Calculated properties

Calculations on Ni diffusion along the Σ11 (113)[1-10] symmetric tilt grain boundary in fcc Rh with PBEsol (remark: the same calculation in r2SCAN missed its lab check) yield a diffusion activation energy along [1-10], including any defect formation of 2.76 eV, a diffusion activation energy along [33-2], including any defect formation of 3.40 eV, a change in diffusion activation energy from bulk to boundary (direction of lowest activation energy) of -1.01 eV and a Q_gb,min − Q_bulk + E_seg of -1.11 eV. With RPBE, we obtain for Cl diffusing along the (11-22)[1-100] STGB of hcp Ru (remark: the same calculation in r2SCAN missed its lab check) a diffusion activation energy along [1-100], including any defect formation of 3.47 eV, a diffusion activation energy along [11-2-3], including any defect formation of 2.82 eV, a change in diffusion activation energy from bulk to boundary (direction of lowest activation energy) of -1.00 eV and a Q_gb,min − Q_bulk + E_seg of -1.82 eV. Calculations on H diffusion along the Σ9 (114)[1-10] symmetric tilt grain boundary in fcc Ir with PBEsol (remark: the same calculation in r2SCAN missed its lab check) yield a diffusion activation energy along [1-10], including any defect formation of 0.14 eV, a diffusion activation energy along [22-1], including any defect formation of 1.17 eV, a change in diffusion activation energy from bulk to boundary (direction of lowest activation energy) of -0.29 eV and a Q_gb,min − Q_bulk + E_seg of -1.06 eV. Calculations on migration of H along a Σ3 [1-10](111) symmetric tilt grain boundary in fcc-Cu with PBEsol (remark: the same calculation in r2SCAN missed its lab check) yield a diffusion activation energy along [1-10], including any defect formation of 0.40 eV, a diffusion activation energy along [11-2], including any defect formation of 0.40 eV, a change in diffusion activation energy from bulk to boundary (direction of lowest activation energy) of 0.00 eV and a Q_gb,min − Q_bulk + E_seg of -0.01 eV. Calculations on F atom migration along the coincidence-matched Rh(111)/TiN(111) heterointerface with Ti-terminated TiN (16:13 coincidence cell, rotation angle 13.9°, TiN strained by -0.4% and -0.4%) with RPBE (remark: the same calculation in r2SCAN missed its lab check; an idealized interface) yield a diffusion activation energy along [-101], including any defect formation of 1.69 eV, a diffusion activation energy along [1-21], including any defect formation of 1.69 eV, a change in diffusion activation energy from bulk to boundary (direction of lowest activation energy) of -0.64 eV and a Q_gb,min − Q_bulk + E_seg of -2.67 eV. With PBEsol, we obtain for Sn impurity diffusion in bulk bcc-Mo (remark: the same calculation in r2SCAN missed its lab check) a Q (formation + migration) of 3.99 eV. Calculations on N diffusion along the coincidence interface of Mo(110) with N-terminated TiN(111) (14:13 coincidence cell, rotation angle 0.8°, TiN strained by 0.2% and -2.7%) with RPBE (remark: the same calculation in r2SCAN missed its lab check; an idealized interface) yield a diffusion activation energy along [-111], including any defect formation of 1.94 eV, a diffusion activation energy along [1-12], including any defect formation of 1.94 eV, a change in diffusion activation energy from bulk to boundary (direction of lowest activation energy) of 1.26 eV and a Q_gb,min − Q_bulk + E_seg of -0.34 eV.